## Y6ScInN8 (P2/m), neutral indium on the yttrium site (site 3 of 4), 32-atom cell, from the pure elements
r²SCAN results
formation energy E_f: 4.22 eV

## Ge3SiC4 (P-6m2), neutral silicon vacancy, 32-atom cell, from the pure elements
rVV10 results
formation energy E_f: 7.26 eV

## InGaAlAs3 (P3m1), neutral arsenic vacancy (next to 3 Al and 1 In), 24-atom cell, from the pure elements
HSE06 results
remark: doubtful: it includes the strain energy of another functional's geometry
formation energy E_f: 3.90 eV

## In5Ga2As7 (I-4m2), neutral Ga-on-In antisite (site 1 of 3), 28-atom cell, from the pure elements
SOGGA results
remark: doubtful: it includes the strain energy of another functional's geometry
formation energy E_f: -0.13 eV

## GeSiO4 (P21/c), neutral O vacancy (next to 1 Ge and 2 Si), 36-atom cell, from the pure elements
MACE-MPA-0+D3(BJ) (machine-learned potential) results
formation energy E_f: 5.68 eV

## PbHgZn2Te4 (Pmm2), neutral tellurium vacancy (next to 2 Hg and 2 Zn), 32-atom cell, from the pure elements
r²SCAN+SOC results
remark: doubtful: it includes the strain energy of another functional's geometry
formation energy E_f: 2.07 eV

## PtIn6 (P4/mmm), neutral indium vacancy (site 1 of 3), 28-atom cell, Pt-rich
r²SCAN results
formation energy E_f: -0.23 eV

## TlSnCl3 (R-3), neutral thallium on the tin site, 30-atom cell, from the pure elements
MS-PBEl results
remark: doubtful: it includes the strain energy of another functional's geometry
formation energy E_f: 0.46 eV